DFT results

RPBE//rev-vdW-DF2 gives Sc(cyclo[CCHCHCHCH]) adsorbed on Al/Sc-terminated Al3Sc(111) precovered with 13.8 Al per nm² (1.16 nm² cell) (remark: the same calculation in rev-vdW-DF2 missed its lab check on clean surfaces; the surface itself rearranges) a formation energy, ΔE<sub>form</sub>, using solid Sc, CH<sub>4</sub> gas and H<sub>2</sub> gas as references of 5.36 eV and a weakening of adsorption relative to the clean surface (positive if weaker) of -0.14 eV.
LAK on r²SCAN geometries predicts that an O atom (bonded to 4 Ga; 3.08 Å from the defect) at interstitial H (charge -1; as a hydroxyl; nearest metals Ga at 2.3 Å, Ga at 2.4 Å, In at 2.6 Å, Ga at 2.8 Å and Ga at 3.0 Å) in amorphous In-Ga oxide (In:Ga = 1:5) (remark: such values missed their lab check; a learned potential made the glass; metals trap two of the electrons, and in HSE06 such forms are almost never as stable as charge +1) has a ¹⁷O quadrupolar coupling constant C_Q of -4.02 MHz.
PBE0-D3(BJ) on r²SCAN+rVV10 geometries gives the reaction Si-OH + H2 → Si-H + H2O of one molecule with one Si-OH bond in amorphous SiO2 with one OH group to six Si (modelled as Si36O75H6) (at one 1.62 Å bond picked as typical, with the attacked Si bonded to 4 O, and the leaving O to 1 H and 1 Si at an angle of 124° to the bond) (remark: the glass is a bond-switching model) a theoretical Γ-point band gap of the cell before the molecule is introduced of 8.32 eV, a theoretical Γ-point electronic gap of the cell in the initial state (molecule in place, not yet reacted) of 8.20 eV, a theoretical band gap E<sub>g</sub> at Γ for the transition structure of 7.49 eV and a theoretical zone-centre energy gap of the cell at the product geometry of 8.39 eV.
rev-vdW-DF2//r²SCAN+rVV10 predicts that the reaction Ge (adatom) + Si (top layer) → Ge (top layer) + Si (adatom) (an adatom's exchange into the top layer) on clean Si(001)-(2×1) under +1.5% biaxial strain (2.44 nm² supercell) (remark: not checked against measurements; a bare dimer is flat rather than buckled in some state; on this stretched face a flat dimer may be lower) has an energy of the products relative to the reactants of 0.62 eV.
ωB97X-D3(BJ) predicts that gaseous MgEt(OH)⁺ (doublet, cation of: ethyl(hydroxo)magnesium) has a centre-to-ligand Mg–C distance of 2.274 Å, a magnesium–oxygen distance of 1.722 Å and a C–Mg–O valence angle of 168 °.
HSE06 on r²SCAN geometries predicts that an O atom (bonded to 3 In and 1 Ga; 2.46 Å from the defect) at interstitial H (charge +1; as a hydroxyl; nearest metals Zn at 2.4 Å, Ga at 2.5 Å, In at 2.6 Å, In at 2.7 Å and In at 2.7 Å) in amorphous InGaZnO_x (In/Ga/Zn molar ratio 2/1/1) (remark: such values missed their lab check; a learned potential made the glass; the sign means little, as η is near 1) has a ¹⁷O quadrupolar coupling constant C_Q of -3.21 MHz.
HSE06 on r²SCAN geometries predicts that an O atom (bonded to 3 In; 3.63 Å from the defect) at interstitial H (charge +1; as a hydroxyl; nearest metals In at 2.6 Å, In at 2.6 Å, In at 2.6 Å, In at 3.1 Å and In at 3.5 Å) in amorphous In2O3 (remark: such values missed their lab check; a learned potential made the glass) has a ¹⁷O quadrupolar coupling constant C_Q of 5.96 MHz.
HISS gives interstitial H near the interface of nitrided SiO2 on 4H-SiC(11-20) (6.8 Å into the 4H-SiC from interface 2, bonded to 1 C at charge +1, bonded to 4 Si at charge -1) (remark: one site in one model; a metastable level in HSE06; the same calculation in HSE06 missed its lab check) a thermodynamic transition level ε(+1/0) relative to the 4H-SiC valence band maximum of 2.78 eV and a thermodynamic transition level ε(0/-1) relative to the 4H-SiC valence band maximum of 1.52 eV.
PBEsol predicts that Re on Al's site in B2 NiAl (Pm-3m) (remark: not checked against measurements) has an elastic dipole P, with P<sub>ij</sub> = P δ<sub>ij</sub> (positive for expansion of the host) of 3.3 eV.
HSE06 predicts that interstitial iridium (Ir<sub>i</sub>) in corundum (Al<sub>2</sub>O<sub>3</sub>) (total magnetic moment 0 μB for q = +3 and 1 μB for q = +2, metastable configuration at q = +2) (remark: the same atoms are lower as another defect; the carrier changes its orbital on the way; such barriers missed their lab check, and real ones can be far lower) has a Marcus barrier for electron capture in charge state +3 of 0.35 eV, a classical barrier for hole capture at charge state +2 (configuration-coordinate diagram) of 1.22 eV and a Marcus-theory energy barrier to hole capture, initial charge +2 of 1.00 eV.
r²SCAN+rVV10 predicts that the reaction O-H* + O-GaEt2* → (O)2GaEt* + C2H6 (later ligand exchange; following O-H* + GaEt3 → O-GaEt2* + C2H6; the grafted Ga is bonded to one O and one OH of the surface) on amorphous SiO<sub>2</sub> surface with an OH density of 4.1 nm⁻² (1.45 nm² supercell) (remark: one patch of a glass that a learned potential made) has a zero-point energy correction to the activation energy of -0.12 eV and a ZPE correction to the reaction energy, with separated products as the final state of -0.03 eV.
r2SCAN predicts that YIrGe<sub>2</sub> (Immm, No. 71) (r2SCAN-optimized geometry with lattice parameters a < b < c) has an average carrier speed at the Fermi level of 5.63 ×10⁵ m/s.
scalar-relativistic MP2 predicts that an isolated pair of neutral He and Cr atoms (lowest electronic state found, relative to the separate atoms) (remark: not checked against measurements) has an interaction energy at a separation of 0.07 Å of 6129.5 eV, an interaction energy at a separation of 0.1 Å of 3633.9 eV, an interaction energy at a separation of 0.125 Å of 2567.1 eV, an interaction energy at a separation of 0.15 Å of 1909.2 eV, an interaction energy at a separation of 0.2 Å of 1154.6 eV and an interaction energy at a separation of 0.25 Å of 741.6 eV.
r²SCAN on r²SCAN+rVV10 geometries gives a C atom (bonded to 3 H and C) of intact adsorbed SiMe3(OEt) on clean Mo(110) surface (adsorbed at a surface density of 0.89 × 10¹⁴ per cm²) a ground-state Bader charge of C of 0.07 e, a C Bader charge (core-hole state, incl. hole charge) of -1.14 e and an extra electrons in the adsorbate's Bader volumes with the core hole relative to the ground state (overestimate of charge transfer) of 0.38.
PBEsol ΔSCF on r²SCAN+rVV10 geometries predicts that a surface Hf atom (bonded to 6 O, and to Br of the adsorbate; 1.8 Å below the adsorbate-free surface's top heavy atom; one of 3 alike) beside reacted HfBr4 (split into Br3Hf (on Hf and O) and Br (on Hf)) on hydroxylated monoclinic HfO2(-111), with 2.3 terminal OH and 2.3 bridging OH per nm² (coverage 0.76 per nm²) (remark: its lab check passed, but had no case like this; other products may be lower; less sure for a transition metal in a compound) has a Hf 4f7/2 CLS relative to the substrate component of 0.12 eV.
r²SCAN-D4//ωB97X-D3(BJ) gives gaseous AuBr3 (name: gold tribromide) (remark: not checked against measurements) an adiabatic ionisation potential (AIP) for forming the rearranged cation of 9.25 eV, an EA_vert of 3.89 eV, an adiabatic EA of 4.25 eV and an anion vertical electron detachment energy (VEDE) of 4.39 eV.